atomic Cl adlayer on Mo(110), supercell area of 1.12 nm² by rev-vdW-DF2 -> work function Φ at 0.9 nm⁻² 4.78 eV, adsorbate Bader charge, averaged over the adlayer, at 0.9 adsorbates/nm² -0.60 e, work function Φ at 3.6 nm⁻² 4.63 eV, adsorbate Bader charge, averaged over the adlayer, at 3.6 adsorbates/nm² -0.61 e, work function Φ at 5.3 nm⁻² 4.61 eV, adsorbate Bader charge, averaged over the adlayer, at 5.3 adsorbates/nm² -0.59 e
ruthenium (10-15) surface with adsorbed NH2, supercell area of 1.35 nm² by rev-vdW-DF2 (remark: a forced packing, past saturation) -> work function Φ at 16.2 nm⁻² 2.88 eV, adsorbate Bader charge, averaged over the adlayer, at 16.2 adsorbates/nm² -0.35 e
Ir [Fm-3m], free-standing 0.77 nm thick (100) film, 4 atomic layers, with 6.7 H atoms/nm² adsorbed in an ordered layer on the top face by RPBE on rescaled r²SCAN geometries (remark: this method missed its lab check on elements' work functions) -> mean work function φ (upper and lower surfaces) 5.43 eV
pristine Cu(110) surface, 0.72 nm² supercell by RPBE//r²SCAN+rVV10 -> WF 4.30 eV